CrGeP₂ (I4̄2d)
functional: GGA-PBE
formation enthalpy: 0.01 eV/atom

PbBrF (P4/nmm)
functional: HSE
calculated smallest direct gap: 3.50 eV